Simulation summary

## CaZnIn4, (110) film, about 13 Å thick (on the ordered crystal's own axes)
PBEsol results
E_vac − E_F: 3.65 eV

## Pb2SnS3 (010) surface (Imm2, no. 44), 8.8 Å thin film
LDA results
remark: doubtful: it includes the strain energy of another functional's geometry
surface energy γ: 0.42 J m⁻²

## ordered Cd0.8Zn0.2S (010) surface (Imm2, no. 44), 10.2 Å thin film
BEEF-vdW results
CBM depth below vacuum: 4.51 eV

## NbOBr3 (P-421m), neutral Br vacancy (1-fold site), 40-atom cell, from the pure elements
r²SCAN+D3(BJ) results
defect formation energy: 2.28 eV

## YScAlN3 (P3m1, no. 156), silicon atom occupying an aluminum lattice site (site 1 of 2), 1-in-8 replacement
HSE06 results
remark: doubtful: the k-mesh, or the interpolation on it, may be too coarse
calculated widest band gap in the vicinity of the Fermi level: 0.908 eV

## A15 V3Sb, silicon atom occupying an antimony lattice site, 1-in-8 replacement
HSEsol results
density of states N(E) averaged over approximately E_F ± 0.4 eV: 0.442 states/eV per atom

## Zr6MoAg (100) surface (C2/m, no. 12), 11.6 Å thin film
HSE06 results
remark: doubtful: it includes the strain energy of another functional's geometry
surface energy γ: 1.59 J m⁻²

## ScPd4As2 (001) surface (P4_2/mnm, no. 136), 4.0 Å thin film
LDA results
remark: doubtful: it includes the strain energy of another functional's geometry
surface energy γ: 1.45 J m⁻²

## TlHfS2Cl (P21/m)
MS1 results
remark: doubtful: it includes the strain energy of another functional's geometry
formation energy from the elements: -1.37 eV per atom

## ordered WSe0.5Te1.5, neutral tellurium on the selenium site in a sheet, 36-atom host supercell, chemical potentials taken from the elemental phases
LDA results
remark: doubtful: it includes the strain energy of another functional's geometry
defect formation energy: 0.64 eV

## La3PSe2 (Immm), (001) surface, 12.8 Å film
r²SCAN+SOC results
density of states N(E) averaged over approximately E_F ± 0.2 eV: 0.479 states/eV per atom

## double perovskite Ba2MgTeO6, scandium atom occupying a barium lattice site, 1-in-8 replacement
HSE06 results
calculated widest band gap in the vicinity of the Fermi level: 3.200 eV
calculated electronic gap between occupied and empty levels: 0.000 eV

## Y4Ge2N (I4/mmm), (001) surface, 7.5 Å film
optB88-vdW results
density of states N(E) averaged over approximately E_F ± 0.2 eV: 0.748 states/eV per atom

## In3Al3As5Sb (P3m1, no. 156), neutral aluminum vacancy (next to 1 As and 3 Sb), 36-atom host supercell, chemical potentials taken from the elemental phases
r2SCAN results
remark: doubtful
defect formation energy: 2.88 eV

## Zr2Sn2FeCo (P42_12, no. 90)
PBEsol results
density of states N(E) averaged over approximately E_F ± 0.4 eV: 0.706 states/eV per atom
spin polarisation of the electronic states near the Fermi level: -27.92 %
maximum local spin moment: 1.233 μ_B

## InAl2P2As (Cm)
LDA results
calculated bandgap energy: 1.41 eV

## wurtzite gallium monoarsenide (P6_3mc, no. 186)
HSE06 results
calculated widest band gap in the vicinity of the Fermi level: 1.453 eV
calculated electronic gap between occupied and empty levels: 1.453 eV
measured: GaAs (phase not stated): band gap = 1.42 eV (298 K, direct, intrinsic)

## AgAlSTe (Cc)
rMS-RPBEl results
average electron effective mass: 0.17 m_e

## Nb3MoRu (001) surface (Cmcm, no. 63), 9.0 Å thin film
r²SCAN+SOC results
calculated bandgap energy: 0.00 eV

## Nb2CoNi3 (P6_3/mmc, no. 194), iron atom occupying a cobalt lattice site, 1-in-6 replacement
r²SCAN+rVV10 results
remark: doubtful: it includes the strain energy of another functional's geometry
substitution energy: 0.04 eV

## Co3Ag2Cu3 (P3m1), Pt substituting for Cu (site 2 of 3), 16.7% Pt
r2SCAN results
lattice parameter along the a axis: 2.652 Å
lattice constant c: 17.27 Å
mean dopant-site bond length (CN = 12): 2.659 Å
change in average atomic volume: 2.082 %

## BaCaPt (P4/nmm), (100) surface, 9.4 Å film
HSE03 results
calculated bandgap energy: 0.00 eV

## zirconium(IV) molybdate (P-3m1, no. 164)
MVS results
calculated widest band gap in the vicinity of the Fermi level: 3.753 eV
calculated electronic gap between occupied and empty levels: 3.753 eV

## Ba4GeP (Fddd, no. 70)
PBEsol results
lattice parameter along the a axis: 10.89 Å
b-axis length: 10.92 Å
lattice constant c: 15.43 Å